Calculated properties

Ag5 Al4 Zn2 (space group C2/m, #12) by r²SCAN → formation enthalpy 0.0 eV per atom
Cu2 Si1 Te4 (space group P-42m, #111) by r2SCAN+rVV10 → atomic volume 27 A^3/atom
LaRhH4 (space group Immm) by r2SCAN shifted to the HSE06 gap → refractive index in the long-wavelength limit 3.10, electronic contribution to the dielectric constant 9.61, refractive index n (λ = 589 nm) 3.03, birefringence Δn at long wavelengths 0.929, birefringence value (Δn) at λ = 589 nm 0.497, direct optical absorption onset E_onset at 1 μm⁻¹ 1.19 eV
Ga1 Pd4 Sn3 Y2 (space group P-4m2, #115) by r²SCAN → density of states at the Fermi level with spin-orbit coupling 0.46 per eV per atom